First-principles data

Ag3Si (Cmmm) by BEEF-vdW => density of states within about 0.2 eV of the Fermi level 0.338 states/eV per atom, shear modulus (Hill average) 18.65 GPa, Young's modulus (Hill average) 51.88 GPa, Poisson's ratio (Hill average) 0.391, longitudinal speed of sound in a polycrystal 3.564 km/s, transverse speed of sound in a polycrystal 1.506 km/s
Zr3MoRu2Si3 (Amm2) by DFT (PBEsol) => density of states within about 0.2 eV of the Fermi level 0.351 states/eV per atom, shear modulus (Hill average) 110.9 GPa, Young's modulus (Hill average) 281.0 GPa, Poisson's ratio (Hill average) 0.267, longitudinal speed of sound in a polycrystal 6.744 km/s, transverse speed of sound in a polycrystal 3.803 km/s
L12 Ag3In, +1% axial strain along [111] at fixed cross-section by r2SCAN meta-GGA => density of states within about 0.2 eV of the Fermi level 0.292 states/eV per atom, mean Fermi velocity 12.63 10⁵ m/s
TaHfVN3 (P-6) by DFT-LDA => density of states within about 0.2 eV of the Fermi level 0.349 states/eV per atom
MnCo (Pmma), +1% isotropic strain within the (001) plane by r2SCAN meta-GGA => density of states within about 0.2 eV of the Fermi level 0.882 states/eV per atom, mean Fermi velocity 3.017 10⁵ m/s, energy relative to the unstrained cell 4.168 meV/atom, mean in-plane stress, positive in tension 6.290 GPa
WCo4Al3 (I4/mmm) by PBEsol+SOC => density of states within about 0.2 eV of the Fermi level 0.531 states/eV per atom, largest spin moment on one atom 0.728 μB, largest orbital moment on one atom, in size 0.035 μB
Sc2FeCuCo4C2 (I4/mmm), at 2 GPa by vdW-DF3-opt1 => density of states within about 0.2 eV of the Fermi level 0.580 states/eV per atom
InScAu2Si2 (P-6m2) by DFT (PBEsol) => density of states within about 0.2 eV of the Fermi level 0.380 states/eV per atom, shear modulus (Hill average) 49.47 GPa, Young's modulus (Hill average) 128.8 GPa, elastic constant C11 210.3 GPa, elastic constant C12 100.0 GPa, elastic constant C13 59.57 GPa
Ag5Al (P4/mmm), at 3 GPa by AM05 => density of states within about 0.2 eV of the Fermi level 0.281 states/eV per atom
MgZr2In (Fm-3m) by SCAN => density of states within about 0.2 eV of the Fermi level 0.806 states/eV per atom, mean Fermi velocity 2.982 10⁵ m/s
ScAu2Zn (P4/mmm) by LDA+SOC => density of states within about 0.2 eV of the Fermi level 0.426 states/eV per atom
Ta3W4Mo (Pmm2) by r2SCAN meta-GGA => density of states within about 0.2 eV of the Fermi level 0.771 states/eV per atom
TaS (Cm) by DFT (PBEsol) => density of states within about 0.2 eV of the Fermi level 0.180 states/eV per atom, mean Fermi velocity 2.889 10⁵ m/s, Drude plasma energy (mean over directions) 1.603 eV, resistivity times mean free path, ρλ (mean over directions) 71.59 10⁻¹⁶ Ω m²
Mg2Cu6C (Fm-3m) by DFT-LDA (remark: doubtful) => density of states within about 0.2 eV of the Fermi level 0.327 states/eV per atom
MgNiTh2N4 (Pmm2) by r2SCAN meta-GGA => density of states within about 0.2 eV of the Fermi level 0.201 states/eV per atom
Sc2HfNbGe2 (P-4m2), keeping the Sc2TiNbGe2 lattice by LDA+SOC => density of states within about 0.2 eV of the Fermi level 0.852 states/eV per atom